Simulation summary

V7Ni in Im-3m by PET-OMat-S (machine-learned potential) => longitudinal speed of sound in a polycrystal 5.823 km/s, transverse speed of sound in a polycrystal 2.192 km/s, elastic Debye temperature 314.5 K
Ni2Au in P-3m1 by r²SCAN => longitudinal speed of sound in a polycrystal 4.391 km/s, transverse speed of sound in a polycrystal 2.051 km/s, elastic Debye temperature 290.5 K
AlScBr6 in Fm-3m by PET-MAD-S 1.6+D3(BJ) (machine-learned potential) => longitudinal speed of sound in a polycrystal 4.537 km/s, transverse speed of sound in a polycrystal 2.634 km/s, elastic Debye temperature 269.6 K
Ni2Co3Mo3 in Pmm2 by GGA-PBEsol => longitudinal speed of sound in a polycrystal 5.929 km/s, transverse speed of sound in a polycrystal 2.738 km/s, elastic Debye temperature 397.6 K
MgNiAs in F-43m, on the lattice of NiZnAs by PET-OMat-S (machine-learned potential) => longitudinal speed of sound in a polycrystal 5.673 km/s, transverse speed of sound in a polycrystal 2.937 km/s, elastic Debye temperature 394.4 K
InIr7 in Fm-3m by r²SCAN => longitudinal speed of sound in a polycrystal 5.243 km/s, transverse speed of sound in a polycrystal 2.950 km/s, elastic Debye temperature 398.6 K
LiNbRhTl in F-43m by PET-OMat-S+D3(BJ) (machine-learned potential) => longitudinal speed of sound in a polycrystal 4.593 km/s, transverse speed of sound in a polycrystal 2.369 km/s, elastic Debye temperature 314.7 K
HfMnSb2 in P-3m1 by GGA-PBEsol => longitudinal speed of sound in a polycrystal 3.843 km/s, transverse speed of sound in a polycrystal 2.249 km/s, elastic Debye temperature 267.7 K
Sn3MgS4 in Pm-3m by PET-OMat-S (machine-learned potential) => longitudinal speed of sound in a polycrystal 4.689 km/s, transverse speed of sound in a polycrystal 2.531 km/s, elastic Debye temperature 293.3 K
Ag3PSe4 in P-43m by MACE-MPA-0 (machine-learned potential) => longitudinal speed of sound in a polycrystal 3.226 km/s, transverse speed of sound in a polycrystal 1.384 km/s, elastic Debye temperature 157.2 K
Mo3Zr in Fm-3m by PET-OMat-S (machine-learned potential) => longitudinal speed of sound in a polycrystal 5.414 km/s, transverse speed of sound in a polycrystal 2.504 km/s, elastic Debye temperature 326.9 K
TiFe2Zn in P4/mmm, on the lattice of TiFe2Cd by GGA-PBEsol (remark: doubtful) => longitudinal speed of sound in a polycrystal 3.834 km/s, transverse speed of sound in a polycrystal 2.161 km/s, elastic Debye temperature 298.0 K
L12 Cu3Ag, on the lattice of PdCu3 by HSE => longitudinal speed of sound in a polycrystal 4.737 km/s, transverse speed of sound in a polycrystal 2.284 km/s, elastic Debye temperature 326.7 K
Mo3W in Fm-3m, at 5 GPa by r²SCAN => longitudinal speed of sound in a polycrystal 6.284 km/s, transverse speed of sound in a polycrystal 3.397 km/s, elastic Debye temperature 453.2 K
LuLiCs2I6 in Fm-3m by PET-OMAD-S (machine-learned potential) => longitudinal speed of sound in a polycrystal 1.995 km/s, transverse speed of sound in a polycrystal 0.957 km/s, elastic Debye temperature 93.53 K
PbPtTi in F-43m by PET-OMat-S+D3(BJ) (machine-learned potential) => longitudinal speed of sound in a polycrystal 3.962 km/s, transverse speed of sound in a polycrystal 1.791 km/s, elastic Debye temperature 219.7 K
GaHf4S8 in F-43m by PET-OMat-S (machine-learned potential) => longitudinal speed of sound in a polycrystal 3.385 km/s, transverse speed of sound in a polycrystal 1.888 km/s, elastic Debye temperature 223.4 K
ZnCuCoTi in F-43m by GAM (remark: doubtful) => longitudinal speed of sound in a polycrystal 5.060 km/s, transverse speed of sound in a polycrystal 2.758 km/s, elastic Debye temperature 386.0 K
NpCs2Cl6 in Fm-3m by MACE-MPA-0+D3(BJ) (machine-learned potential) => longitudinal speed of sound in a polycrystal 2.150 km/s, transverse speed of sound in a polycrystal 1.239 km/s, elastic Debye temperature 127.3 K
ZnCa2Si in Fm-3m by PET-OMat-S (machine-learned potential) => longitudinal speed of sound in a polycrystal 5.107 km/s, transverse speed of sound in a polycrystal 3.144 km/s, elastic Debye temperature 358.6 K
PdK2S2 in Pbam by r²SCAN => longitudinal speed of sound in a polycrystal 4.230 km/s, transverse speed of sound in a polycrystal 2.287 km/s, elastic Debye temperature 261.9 K
Al5P2As2Sb in C2 by GGA-PBEsol => longitudinal speed of sound in a polycrystal 6.082 km/s, transverse speed of sound in a polycrystal 3.399 km/s, elastic Debye temperature 396.2 K
NaLi2AgI4 in Aem2 by GGA-PBEsol => longitudinal speed of sound in a polycrystal 2.354 km/s, transverse speed of sound in a polycrystal 0.942 km/s, elastic Debye temperature 97.29 K
Co3Cr in Pm-3m by MEAM (force field) => longitudinal speed of sound in a polycrystal 5.970 km/s, transverse speed of sound in a polycrystal 2.981 km/s, elastic Debye temperature 446.7 K